Computed values

Crystal; System; Functional; Remark; Result
silicon-rich hydrogenated amorphous silicon nitride (SiN:H) with 13% H (modelled as Si52N56H16); reaction Si-N + HF → Si-F + H-N of one molecule with one Si-N bond, at one 1.71 Å bond picked as typical, with the attacked Si bonded to 1 H and 3 N, and the leaving N to 3 Si at angles of 115° and 118° to the bond, at the transition state; r2SCAN+rVV10; "the glass is a bond-switching model; the attacked bond doesn't fully break"; "Si–N distance for the scissile bond (attacked to departing atom) 1.82 Å; Si–F_mol distance at the attacked Si 2.22 Å; F–H distance (F from the molecule, H the transferred atom) 1.65 Å; distance between the leaving-group nitrogen and the transferring hydrogen 1.05 Å"
Si3N4 glass; reaction Si-N + H2S → Si-SH + H-N of one molecule with one Si-N bond, in the product state for one representative 1.74 Å Si–N bond, attacked Si initially coordinated by 4 N, leaving N by 3 Si at 109° and 130° to that bond; r2SCAN+rVV10; "a learned potential made the glass; other bonds change too; the attacked bond doesn't fully break"; "Si–N distance for the scissile bond (attacked to departing atom) 1.90 Å; Si–S_mol distance at the attacked Si 2.34 Å; S–H distance (S from the molecule, H the transferred atom) 3.64 Å; distance between the leaving-group nitrogen and the transferring hydrogen 1.06 Å"
hydrogenated amorphous silicon carbonitride (SiCN:H) with 21% H (modelled as Si46N32C26H28); reaction Si-N + HF → Si-F + H-N of one molecule with one Si-N bond, at one 1.73 Å bond picked as typical, with the attacked Si bonded to 2 N and 2 C, and the leaving N to 3 Si at angles of 121° and 122° to the bond, with the molecule beside it, before it reacts; r2SCAN+rVV10; the glass is a bond-switching model; "Si–N distance for the scissile bond (attacked to departing atom) 1.73 Å; Si–F_mol distance at the attacked Si 4.72 Å; F–H distance (F from the molecule, H the transferred atom) 1.07 Å; distance between the leaving-group nitrogen and the transferring hydrogen 5.62 Å"
Si40O40N18C10H14 model of amorphous SiOCN with 11 at.% hydrogen; reaction Si-N + HCl → Si-Cl + H-N of one molecule with one Si-N bond, at one 1.75 Å bond picked for a low product, with the attacked Si bonded to 2 O and 2 N, and the leaving N to 3 Si at angles of 125° and 126° to the bond, in the product; r2SCAN+rVV10; the glass is a bond-switching model; "Si–N distance for the scissile bond (attacked to departing atom) 3.23 Å; Si–Cl_mol distance at the attacked Si 2.00 Å; Cl–H distance (Cl from the molecule, H the transferred atom) 3.28 Å; distance between the leaving-group nitrogen and the transferring hydrogen 1.01 Å"
hydrogenated amorphous silicon nitride (SiN:H) with 20% H (modelled as Si44N62H26); reaction Si-N + H2O → Si-OH + H-N of one molecule with one Si-N bond, at one 1.8 Å bond picked as typical, with the attacked Si bonded to 4 N, and the leaving N to 3 Si at angles of 113° and 140° to the bond, in the product; r2SCAN+rVV10; "the glass is a bond-switching model; the attacked bond doesn't fully break"; "Si–N distance for the scissile bond (attacked to departing atom) 2.02 Å; Si–O_mol distance at the attacked Si 1.71 Å; O–H distance (O from the molecule, H the transferred atom) 3.24 Å; distance between the leaving-group nitrogen and the transferring hydrogen 1.03 Å"
amorphous SiBCN with 8% H (modelled as Si28B24N54C8H10); reaction Si-N + HF → Si-F + H-N of one molecule with one Si-N bond, at one 1.83 Å bond picked for a low product, with the attacked Si bonded to 3 N and 1 C, and the leaving N to 1 B and 2 Si at angles of 97° and 127° to the bond, in the product; r2SCAN+rVV10; the glass is a bond-switching model; "Si–N distance for the scissile bond (attacked to departing atom) 3.53 Å; Si–F_mol distance at the attacked Si 1.62 Å; F–H distance (F from the molecule, H the transferred atom) 2.47 Å; distance between the leaving-group nitrogen and the transferring hydrogen 1.02 Å"
hydrogenated amorphous silicon carbonitride (a-SiCN:H, 39 at.% H, Si36N22C28H54 cell); reaction Si-N + H2 → Si-H + H-N of one molecule with one Si-N bond, at one 1.75 Å bond picked for a low transition state, with the attacked Si bonded to 2 N and 2 C, and the leaving N to 1 H and 2 Si at angles of 108° and 115° to the bond, with the molecule beside it, before it reacts; r2SCAN+rVV10; the glass is a bond-switching model; "Si–N distance for the scissile bond (attacked to departing atom) 1.75 Å; internuclear distance r between the target silicon and the molecule's hydrogen atom that attacks it 4.86 Å; distance d(H–H) between the molecule's attacking atom and the atom being transferred 0.75 Å; distance between the leaving-group nitrogen and the transferring hydrogen 3.17 Å"
amorphous Si2N2O; reaction Si-N + NH3 → Si-NH2 + H-N of one molecule with one Si-N bond, at one 1.72 Å bond picked as typical, with the attacked Si bonded to 4 N, and the leaving N to 3 Si at angles of 118° and 128° to the bond, with the molecule beside it, before it reacts; r2SCAN+rVV10; a learned potential made the glass; "Si–N distance for the scissile bond (attacked to departing atom) 1.76 Å; Si–N_mol distance at the attacked Si 2.10 Å; N–H distance (N from the molecule, H the transferred atom) 1.02 Å; distance between the leaving-group nitrogen and the transferring hydrogen 2.80 Å"
Hf2Si2O5N2 glass; reaction Si-N + NH3 → Si-NH2 + H-N of one molecule with one Si-N bond, at one 1.72 Å bond picked as typical, with the attacked Si bonded to 2 O and 2 N, and the leaving N to 3 Si at angles of 109° and 128° to the bond, with the molecule beside it, before it reacts; r2SCAN+rVV10; a learned potential made the glass; "Si–N distance for the scissile bond (attacked to departing atom) 1.76 Å; Si–N_mol distance at the attacked Si 1.93 Å; N–H distance (N from the molecule, H the transferred atom) 1.02 Å; distance between the leaving-group nitrogen and the transferring hydrogen 2.73 Å"
amorphous Si4O5N2; reaction Si-N + NH3 → Si-NH2 + H-N of one molecule with one Si-N bond, at one 1.76 Å bond picked as typical, with the attacked Si bonded to 3 O and 1 N, and the leaving N to 3 Si at angles of 111° and 119° to the bond, in the product; r2SCAN+rVV10; a learned potential made the glass; "Si–N distance for the scissile bond (attacked to departing atom) 3.59 Å; Si–N_mol distance at the attacked Si 1.70 Å; N–H distance (N from the molecule, H the transferred atom) 2.90 Å; distance between the leaving-group nitrogen and the transferring hydrogen 1.02 Å"